crystal; symmetry; theory; computed smallest direct gap [eV]; observed
NaI; Fm-3m; GLLB-SC; 6.708; band gap = 5.8 eV
CdHgSe2; P-4m2; HSE06 hybrid DFT; 0.763; -